First-principles data

compound, case, functional, remark, "energy of molecular adsorption, with negative values meaning bound [eV]"
non-crystalline SiO2 with 4.1 surface OH groups per square nanometer, "(cyclopentadienyl)tris(dimethylamido)hafnium adsorbed on a full inhibitor layer of butylphosphonic acid (bound by BuPO3H2 + OH* → PC4H10O3* + H2O; 3.4 per nm²), lateral cell area: 1.45 nm²", r²SCAN+rVV10, not checked against measurements; one patch of a glass that a learned potential made; the slab has a lower form, -0.81
clean W(110), "H2O adsorbed on a full inhibitor layer of acetylacetone (enol) (bound by Hacac → C5H7O2* + ½ H2; 2.7 per nm²), lateral cell area: 1.48 nm²", optB88-vdW//r²SCAN+rVV10, r2SCAN+rVV10 missed its lab check on layers' densities and losses, -0.27
bare Ru(0001), "tricarbonyl(trimethylenemethane)ruthenium adsorbed on a full inhibitor layer of pentanenitrile (bound by BuCN → C5H8N* + ½ H2; 2.5 per nm²), 1.57 nm² cell", optB88-vdW//r²SCAN+rVV10, not checked against measurements, -0.85
amorphous Si3N4 with 4.3 NH2 and 4.3 NH per nm², "tris(dimethylamino)(methyl)silane adsorbed, 1.16 nm² cell", r²SCAN+rVV10, not checked against measurements; one patch of a glass that a learned potential made; the slab has a lower form, -0.81
clean Cu(111), "RuO4 adsorbed on a full inhibitor layer of methanethiol (bound by MeSH → CH3S* + ½ H2; 6.1 per nm²), lateral cell area: 1.48 nm²", optB88-vdW//r²SCAN+rVV10, "not checked against measurements; the adsorbed precursor is ionized, so this holds only at about one per cell", -0.94
non-crystalline HfO2 with 6.7 surface OH groups per square nanometer, "MoO2Cl2 adsorbed on a full inhibitor layer of ethanol (bound by EtOH + OH* → C2H5O* + H2O; 5.9 per nm²), lateral cell area: 1.19 nm²", r²SCAN+rVV10, not checked against measurements; one patch of a glass that a learned potential made, -0.54
bare TiN(100) surface, "bis(cyclopentadienyl)ruthenium adsorbed on a full inhibitor layer of pyridine (bound by pyridine → C5H4N* + ½ H2; 4.5 per nm²), less one molecule per cell,, lateral cell area: 1.78 nm²", r²SCAN+rVV10, not checked against measurements, -0.60
"amorphous Al2O3 with 7.2 OH per nm², carrying the product of O-H* + WF6 → O-WF5* + HF", "H2 adsorbed, lateral cell area: 1.11 nm²", HSE06-D3(BJ)//r²SCAN+rVV10, not checked against measurements; one patch of a glass that a learned potential made; the precursor's own reaction is doubtful; the slab has a lower form, -0.15